Simulation summary

| compound | case | method | remark | transition-state energy referenced to the reactants at infinite separation [eV] | activation barrier relative to the adsorbed state [eV] | reaction energy with the products still adsorbed, referenced to the separated reactants [eV] | overall reaction energy, separated reactants to separated products [eV] |
|---|---|---|---|---|---|---|---|
| clean W(110) | reaction [C7H5O]* + Mo(CO)6 → [C7H5O]Mo(CO)5* + CO at a full inhibitor layer of benzaldehyde (bound by benzaldehyde → C7H5O* + ½ H2; 2.0 per nm²), slab cell with a surface area of 1.48 nm² | rev-vdW-DF2//r2SCAN+rVV10 | not checked against measurements | 0.97 | 1.35 | 0.31 | 0.47 |